Calculated properties

cubic BaBiO3 (Fm-3m, no. 225), holes by r2SCAN + SOC (remark: The undoped crystal's own electrons and holes change the coefficient by 10 μV/K or more up to 10²⁰ per cm³ at 300 K, up to 10²¹ at 600 K and up to 10²¹ at 900 K, and the second set's often at heavier doping and lower temperature too. Those values, of which some even have their sign reversed, hang on the overlap, and on giving electrons and holes the same relaxation time. r2SCAN can close a real gap. HSE06 gives these bands a gap of 0.26 eV) => maximum PF/τ at room temperature 26 ×10¹⁰ W/(m K² s), maximum PF/τ at 600 K 44 ×10¹⁰ W/(m K² s), maximum PF/τ at 900 K 54 ×10¹⁰ W/(m K² s)
La4Cu4O4Se3S (P4mm, no. 99) by r2SCAN => stiffness matrix element C11 153 GPa, stiffness matrix element C12 65.2 GPa, stiffness matrix element C13 57.9 GPa, stiffness matrix element C33 103 GPa, stiffness matrix element C44 34.7 GPa, stiffness matrix element C66 62.5 GPa
CuPSe (Pnma, no. 62) by r2SCAN + SOC (remark: The undoped crystal's own electrons and holes change the coefficient by 10 μV/K or more up to 10²¹ per cm³ at 300 K, up to 10²¹ at 600 K and up to 10²¹ at 900 K, and the second set's often at heavier doping and lower temperature too. Those values, of which some even have their sign reversed, hang on the overlap, and on giving electrons and holes the same relaxation time. r2SCAN can close a real gap) => intrinsic thermopower at room temperature with a scattering rate proportional to the density of states -13 uV/K, intrinsic thermopower at 600 K with a scattering rate proportional to the density of states -37 uV/K, intrinsic thermopower at 900 K with a scattering rate proportional to the density of states -64 uV/K
CdBeTe2 (Cm, no. 8) by r2SCAN+rVV10 => highest lattice vibrational frequency 467 cm⁻¹, highest longitudinal-optic mode frequency at the Brillouin zone centre 461 cm⁻¹, centroid of the phonon DOS 182 cm⁻¹, Debye characteristic temperature from the first moment of the phonon spectrum 349 K, maximum phonon gap width Δω_max 177 cm⁻¹, energy of zero-point lattice vibrations 33.8 meV per atom
SrMnP2O7 (P2_1/c, no. 14) by r2SCAN+U => Sr phonon band center 130 cm⁻¹, Mn phonon band center 191 cm⁻¹, P phonon band center 642 cm⁻¹, O phonon band center 509 cm⁻¹
KSrPuF6 (P-31c, no. 163) by r2SCAN => absolute value of the spin moment μ_S at the Pu site (SOC included) 4.24 Bohr magnetons, total spin moment (SOC included) 4.86 μB per formula unit
Cu2B2SeS3 (C2, no. 5) by HSE06 => electronic part of the relative permittivity (ε_el) 7.16, refractive index (RI) 2.68, birefringence Δn 0.068, reflectance in the transparent region below the gap 0.208, electronic part of the polarisability (α_el) 18.9 Å³ per formula unit
SnSb2F8 (C2/m, no. 12) by r2SCAN+rVV10 (remark: has imaginary modes) => frequency of the most unstable phonon mode -83 cm⁻¹, highest lattice vibrational frequency 551 cm⁻¹, highest longitudinal-optic mode frequency at the Brillouin zone centre 546 cm⁻¹